Q: What does r2SCAN on r2SCAN+rVV10 geometries give for a surface Ru atom (bonded to 9 Ru, and to O and Ru of the adsorbate; level with the adsorbate-free surface's top heavy atom) beside intact adsorbed Ru(acac)3 on pristine Ru(0001) (adsorbed at a surface density of 0.63 × 10¹⁴ per cm²) (remark: partly dissociated, with a bond stretched by over 18%)?
A: The Bader atomic charge q(Ru) in the electronic ground state is 0.17 e and the Q_Bader of Ru (final state, incl. core-hole charge) is -0.14 e.